First-principles data

When Ba₆Pb₂NF [Fm3̄m, No. 225] is calculated with r2SCAN+rVV10, the orbital-resolved DOS at E_F for Ba 5d (eV⁻¹ per Ba atom) is 0.030, the orbital-resolved DOS at E_F for Pb 6s (eV⁻¹ per Pb atom) is 0.00, the orbital-resolved DOS at E_F for Pb 6p (eV⁻¹ per Pb atom) is 0.008, the orbital-resolved DOS at E_F for N 2p (eV⁻¹ per N atom) is 0.00 and the orbital-resolved DOS at E_F for F 2p (eV⁻¹ per F atom) is 0.00.

When Ba2Cu2FeF11 [P32] is calculated with r2SCAN+U, the energy above the convex hull is 2 meV/atom and the volumetric mass density is 4.96 g/cm3.